When AgP3Se6 (space group C2) is calculated with r2SCAN+rVV10 shifted to the HSE06 gap, the calculated onset energy in excess of the band gap E_g is 0.50 eV, the optical absorption edge at 10 μm⁻¹ (direct transitions only) is 2.22 eV, the direct optical absorption coefficient α at λ = 589 nm is 4.5 per μm and the theoretical maximum power conversion efficiency of a 0.5 μm thick solar cell from direct absorption is 17.2 %. We ran r2SCAN on Hf2V3Cr (space group R-3m) and found that its D(E_F) is 1.38 per eV per atom. We ran r2SCAN on L12 Hf3Al and found that its reflectance at a wavelength of 450 nm is 55 %, its reflectance at a wavelength of 550 nm is 62 %, its reflectance at a wavelength of 633 nm is 58 % and its reflectance at a wavelength of 650 nm is 56 %. We ran r2SCAN on MgNiIrIn (space group F-43m) and found that its unscreened Drude plasma energy is 4.35 eV, its lowest plasmon energy is 14.40 eV, its plasmonic FOM (−Re ε/Im ε) at 633 nm is 0.39, its solar absorptance at zero transmittance is 37 %, its visible light transmission (VLT) through a 10 nm film is 31 % and its average interband dielectric loss factor ε″ over the 800–2500 nm band is 40. When Pd8Bi2Sb (space group Immm) is calculated with r2SCAN, the heat of formation is -0.3 eV/atom. When Bi4As3 (space group R-3m) is calculated with r2SCAN+rVV10, the volume-normalised absorption cross-section of a small spherical particle in water over 400–700 nm is 5.3 μm²/μm³ and the volume-normalised absorption cross-section of a small spherical particle in water over 700–1350 nm is 1.4 μm²/μm³. We ran r2SCAN on MoMn3N (space group Pm-3m) and found that its D(E_F) is 0.49 per eV per atom. When RbBiZnF6 (space group P-31c) is calculated with r2SCAN, the calculated energy band gap is 5.0 eV.